DFT results

Calculations on HoRhZn (Pnma) with r2SCAN meta-GGA yield a formation energy of -0.8 eV atom⁻¹.